With WC, we obtain for HfCoNiSi2 (I-4m2) an electronic density of states near the Fermi level (within about 0.2 eV) of 0.755 states/eV per atom.
Calculations on hexagonal ordered Hf₀.₅Zr₀.₅ (P6̄m2, #187) (P = 1.5 GPa) with LDA yield an electronic density of states near the Fermi level (within about 0.2 eV) of 0.945 states/eV per atom and an average electron speed at the Fermi level of 2.968 10⁵ m/s.
Calculations on BiInSb2Te6 (R3m) with rev-vdW-DF2 yield an electronic density of states near the Fermi level (within about 0.2 eV) of 0.072 states/eV per atom.
With PBEsol, we obtain for cubic intermetallic FePtPd₂ (Fm3̄m, #225) (P = 6 GPa) an electronic density of states near the Fermi level (within about 0.2 eV) of 0.832 states/eV per atom, an average electron speed at the Fermi level of 3.020 10⁵ m/s, a spin polarization near the Fermi level of -18.61 % and a largest on-site spin moment of 3.173 μB.
With PBE, we obtain for tetragonal intermetallic Cd₂Al (I4/mmm, #139) (remark: doubtful) an electronic density of states near the Fermi level (within about 0.2 eV) of 0.359 states/eV per atom.
Calculations on trigonal intermetallic RuCu (P3m1, #156) with PBEsol yield an electronic density of states near the Fermi level (within about 0.2 eV) of 1.073 states/eV per atom.
Calculations on HfZr2Nb2N5 (Immm) (+1% biaxial strain in the (001) plane) with PBEsol yield an electronic density of states near the Fermi level (within about 0.2 eV) of 0.403 states/eV per atom, a strain energy per atom of 3.101 meV atom⁻¹ and an average in-plane stress (tensile positive) of 4.796 GPa.
With PBEsol, we obtain for L12 Co₃Ta an electronic density of states near the Fermi level (within about 0.2 eV) of 0.990 states/eV per atom, an average electron speed at the Fermi level of 2.520 10⁵ m/s, a ħω_p (directional average) of 4.431 eV and a bulk resistivity × MFP, directional mean of 9.336 10⁻¹⁶ Ω m².
Calculations on cubic intermetallic YNi₃ (Pm3̄m, #221) with r2SCAN yield an electronic density of states near the Fermi level (within about 0.2 eV) of 0.755 states/eV per atom, an average electron speed at the Fermi level of 2.660 10⁵ m/s, a spin polarization near the Fermi level of -68.46 %, a Voigt–Reuss–Hill shear modulus of 56.30 GPa, a Young's modulus E in the Hill approximation of 147.6 GPa and an elastic constant C11 of 184.3 GPa.
Calculations on trigonal intermetallic RhPt₂ (P3̄m1, #164) ((0001) biaxial strain, ε = +0.75%) with PBEsol yield an electronic density of states near the Fermi level (within about 0.2 eV) of 1.921 states/eV per atom and an average electron speed at the Fermi level of 3.510 10⁵ m/s.
Calculations on tetragonal Sn₂PbSi (tin lead silicide) (P4̄m2, #115) (lattice fixed to that of Sn₂GeSi) with r2SCAN yield an electronic density of states near the Fermi level (within about 0.2 eV) of 0.051 states/eV per atom.
Calculations on monoclinic As₂Br₂MnV (Pm, #6) with LDA (remark: doubtful) yield an electronic density of states near the Fermi level (within about 0.2 eV) of 0.793 states/eV per atom and a spin polarization near the Fermi level of -44.01 %.
Calculations on rhombohedral KTiSe₂ (potassium titanium selenide) (R3m, #160) ((0001) biaxial strain, ε = -3%) with PBEsol yield an electronic density of states near the Fermi level (within about 0.2 eV) of 0.641 states/eV per atom, an average electron speed at the Fermi level of 2.992 10⁵ m/s, a largest on-site spin moment of 0.000 μB, a strain energy per atom of 8.458 meV atom⁻¹ and an average in-plane stress (tensile positive) of -1.984 GPa.
Calculations on TaNb3P4 (Pmmm) with rSCAN yield an electronic density of states near the Fermi level (within about 0.2 eV) of 0.683 states/eV per atom.
Calculations on orthorhombic ordered Hf₀.₅Ti₀.₅Si₂ (F222, #22) (P = 2.5 GPa) with vdW-DF2 yield an electronic density of states near the Fermi level (within about 0.2 eV) of 0.370 states/eV per atom.
With WC, we obtain for trigonal intermetallic PdAuSn₂ (P3̄m1, #164) (-0.75% uniaxial deformation along [0001]) an electronic density of states near the Fermi level (within about 0.2 eV) of 0.399 states/eV per atom and an average electron speed at the Fermi level of 8.680 10⁵ m/s.
Calculations on cubic intermetallic TmLi₂In (Fm3̄m, #225) (lattice fixed to that of TmAu₂In) with r2SCAN+rVV10 yield an electronic density of states near the Fermi level (within about 0.2 eV) of 2.227 states/eV per atom, an average electron speed at the Fermi level of 0.866 10⁵ m/s, a spin polarization near the Fermi level of -88.22 % and a largest on-site spin moment of 1.536 μB.
With r2SCAN, we obtain for β-lithium aluminide (Fd3̄m, #227) (P = 5 GPa) an electronic density of states near the Fermi level (within about 0.2 eV) of 0.122 states/eV per atom and a melting point of 1244 K. Experimentally, LiAl (Fd-3m) at ambient pressure has a melting point of 718 °C.
Calculations on tetragonal Li₂NiCuO₄ (lithium nickel copper oxide) (I4̄m2, #119) with PBEsol yield an electronic density of states near the Fermi level (within about 0.2 eV) of 0.333 states/eV per atom.
With LAK, we obtain for trigonal AsB₂GaN₂ (P3m1, #156) (lattice fixed to that of GaB₂N₂P) an electronic density of states near the Fermi level (within about 0.2 eV) of 0.021 states/eV per atom.
With TPSS, we obtain for monoclinic AlBNP (Cm, #8) an electronic density of states near the Fermi level (within about 0.2 eV) of 0.075 states/eV per atom.
With PBE, we obtain for orthorhombic ordered Ta₀.₇₅Nb₀.₂₅C (Cmmm, #65) an electronic density of states near the Fermi level (within about 0.2 eV) of 0.325 states/eV per atom.
Calculations on cubic intermetallic HfIn (Pm3̄m, #221) with LDA (VWN) yield an electronic density of states near the Fermi level (within about 0.2 eV) of 1.297 states/eV per atom and an average electron speed at the Fermi level of 3.717 10⁵ m/s.
Calculations on rock-salt scandium nitride (Fm3̄m, #225) (uniaxially strained by +1.5% along [001], zero transverse strain) with WC yield an electronic density of states near the Fermi level (within about 0.2 eV) of 0.025 states/eV per atom, a strain energy per atom of 3.078 meV atom⁻¹ and a σ_uniaxial (tensile > 0) of 5.811 GPa.